HSE06, with the vacuum from r2SCAN+rVV10 run on Cl4In2MgO2 (space group C2/m, #12), (001) surface plane, against: CdTe finished: HSE06 ionization potential = 8.93 eV, HSE06 electron affinity = 4.26 eV